the gas-phase dissociation SiMe2(NiPr2)⁻ → SiMe2⁻ + NiPr2 by ωB97M-V//ωB97X-D3(BJ) (remark: not checked against measurements) -> energy change on dissociation at 0 K 3.36 eV
isolated neutral S–Hf diatomic system, lowest-lying state found, measured from the free-atom dissociation limit by scalar-relativistic LDA (remark: not checked against measurements; lacks spin-orbit coupling, which matters here) -> interaction energy ΔE_int at 0.9 Å 192.2 eV, interaction energy ΔE_int at 1 Å 119.6 eV, interaction energy ΔE_int at 1.1 Å 74.65 eV, interaction energy ΔE_int at 1.2 Å 47.42 eV, interaction energy ΔE_int at 1.3 Å 29.40 eV, interaction energy ΔE_int at 1.4 Å 16.37 eV
amorphous Si3N4 surface with 4.3 NH2 nm⁻² and 4.3 NH nm⁻², reaction [C2H2O2]H* + RuO4 → [C2H2O2]ORuO2(OH)* at a full inhibitor layer of acetic acid (bound by AcOH + NH2* → C2H3O2* + NH3; 4.3 per nm²), less one molecule per cell,, surface cell area 1.16 nm² by r²SCAN+rVV10 (remark: not checked against measurements; its edge-sharing tetrahedra may be unusually reactive; one patch of a glass that a learned potential made; the slab has a lower form) -> ΔE‡ relative to the separated reactants 0.69 eV, activation energy Ea referenced to the adsorbed state 1.37 eV, ΔE_rxn (separated reactants → adsorbed products) -1.00 eV
SiO2/Si3N4 interface, added Cl atom (bonded to 1 Si at 2.02 Å; 1.0 Å into the amorphous SiO2 from the interface) at a Si dangling bond (backed by two N and one O) with added Cl (charge 0; 0.1 Å into the amorphous SiO2 from the interface) in a stack by HSE06 (remark: one small model of the interface) -> net charge on Cl from ground-state IAO population analysis -0.26 e